{"compound": "Hf2NbN3", "space_group": "Cmcm", "method": "PET-OMAD-S (machine-learned potential)", "volume [Å³/atom]": 11.1}
{"compound": "TiVGe2Si2", "space_group": "F222", "system": "(110) face, slab thickness = 4.1 Å", "method": "DFT-LDA", "density of states within about 0.2 eV of the Fermi level [states/eV per atom]": 0.523}